Computed values

[PET-OMat-S (machine-learned potential)] ZrTiW (Imma): bulk modulus = 140 GPa
[PET-OMat-S (machine-learned potential)] Ta2PdSi2 (Immm): Voigt–Reuss–Hill shear modulus = 84.44 GPa, Young's modulus (Voigt–Reuss–Hill average) = 221.1 GPa, Poisson's ratio (Voigt–Reuss–Hill average) = 0.309, polycrystalline longitudinal sound velocity = 5.191 km s⁻¹, polycrystalline transverse sound velocity = 2.729 km s⁻¹, ΘD (elastic) = 365.5 K
[GGA-PBEsol] RbCrS2 (R3m), (10-10) plane strained biaxially by +2%, remaining dimensions unchanged: highest spin moment of any atom = 2.874 μB, ΔE vs. the undeformed cell = 7.134 meV atom⁻¹, mean in-plane stress (negative in compression) = 2.627 GPa
[r2SCAN meta-GGA] In3GaPSb3 (R3m), at 0.5 GPa: change in cell volume = -0.976 %
[HSE06 hybrid DFT] Sn2Si7C (R3m), +1.5% (0001) biaxial strain: volume per atom = 21.0 Å³ per atom
[r²SCAN+D3(BJ)-ATM] Zr3B4 (Immm): volume per atom = 12.0 Å³ per atom
[GGA-PBEsol] ordered MnS0.25Te0.75 (R3m) (remark: not the ground state): ΔHf = 0.06 eV/atom
[GGA-PBEsol] Ba2SrLa4O9 (R3): bulk modulus = 97 GPa
[GGA-PBEsol] TiFe2Sn (Fm-3m), in the unit cell of TiRu2Sn (remark: doubtful): net spin moment = 0.54 Bohr magnetons per atom
[HISS] Hf2Nb2Zn (I4/mmm): calculated band gap = 0.00 eV
[MS0] Co4Ni (Immm), -1.2% (100) biaxial strain: DOS within ~0.2 eV of EF = 0.653 states/eV per atom, spin polarization ratio near the Fermi energy = -52.59 %, highest spin moment of any atom = 1.762 μB
[PET-OMat-S+D3(BJ) (machine-learned potential)] ZnSiN2 (R-3m) (remark: without LO-TO splitting): highest optical phonon frequency at Γ = 734 cm^-1